Crystal  Space group  Case  Functional  Calculated band gap [eV]  experiment
1T-SnSe2  -  +1.5% (0001) biaxial strain  GW (G0W0 from HSE06)  1.4  unstrained SnSe2 (P-3m1): band gap = 1.02 eV
monoclinic CaMg3Se4  #8  -3.6% [010] uniaxial strain  r2SCAN+D3(BJ)  3.2  -